Simulation summary

Q: What does AM05 give for AlGaIn2O6 [Cm, No. 8] (remark: doubtful: it includes the strain energy of another functional's geometry)?
A: The E_mix (ref. Ga3AlO6 and In3AlO6, both Cm) is 16.79 meV per atom.